DFT results

formula	system	method	remark	log10 of the net rate per site in s⁻¹ at 150 °C, ignoring competing reactions	log10 of the net rate per site in s⁻¹ at 250 °C, ignoring competing reactions	log10 of the net rate per site in s⁻¹ at 350 °C, ignoring competing reactions
β-Si3N4(0001) with 6.0 OH and 6.0 NH per nm²	reaction O-H* + Ru(tmm)(CO)3 → O-Ru(CO)3(tmm·H)* (Ru(tmm)(CO)3 = tricarbonyl(trimethylenemethane)ruthenium) at a full inhibitor layer of bis(dimethylamino)dimethylsilane (bound by SiMe2(NMe2)2 + H* → SiC4H12N* + C2H7N; 2.0 per nm²), less one molecule per cell,, 1.50 nm² cell, gas at 10 Pa	transition-state theory on HSE06-D3(BJ)//r²SCAN+rVV10	not checked against measurements; the product can fall back, so it assumes a further step that takes 1 s; the slab has a lower form; with estimated vibrations	-10.2	-10.8	-11.4